Calculated properties

Crystal & Symmetry & System & Functional & Remark & Result \\
\hline
rhombohedral Sr3CaN2Cl2 & R-3m & - & GGA-PBEsol & - & ε(0) 22.3 \\
tetragonal lithium zinc aluminum oxide LiZn2AlO4 & I-42m & - & r²SCAN & - & ε(0) 7.1 \\
cubic cesium rubidium vanadium nitride CsRbV2N4 & F-43m & - & rev-vdW-DF2 & - & volume per atom 18.1 Å^3/atom \\
tetragonal AlGe2Sb & I-42d & same cell size and shape as GaGe2Sb & SevenNet-l3i5 (machine-learned potential) & without LO-TO splitting & highest-frequency Γ mode without LO–TO splitting 305 cm-1 \\